the reaction Mo(NH2)(HF)F5* → Mo(NH2)F5* + HF* on Mo/N-terminated β-Mo2N(001) / rev-vdW-DF2 / Mo-F distance in the transition state (breaking bond) 2.92 Å / magnitude of the transition state's imaginary frequency (rigid slab) 52 cm-1 / net Bader charge on the adsorbate in the transition state -1.42 e / zero-point correction to the forward barrier -0.01 eV